First-principles data

[r²SCAN+rVV10] free-standing HfO2 slab (parent phase: monoclinic P21/c, orientation: (-111), cation layers: 3), double-sided H2O adsorption, 4 per side per 44 Å² cell (remark: not checked against measurements; some molecules are loosely bound and turn easily; sensitive to the arrangement of H): mean cation q_Bader (cation layer 1 from the higher-E_vac face) = 2.66 e, mean cation q_Bader (cation layer 2 from the higher-E_vac face) = 2.66 e, mean cation q_Bader (cation layer 3 from the higher-E_vac face) = 2.66 e
[r²SCAN+rVV10] free-standing (010) slab of polar orthorhombic (Pca21) ZrO2 with 6 cation layers, polar axis ∥ c, double-sided NH3 adsorption at 1 per 27 Å² per face (remark: not checked against measurements): average net cation charge from Bader analysis in cation layer 1 from the surface, mean of both surfaces = 2.60 e, average net cation charge from Bader analysis in cation layer 2 from the surface, mean of both surfaces = 2.67 e, average net cation charge from Bader analysis in cation layer 3 from the surface, mean of both surfaces = 2.68 e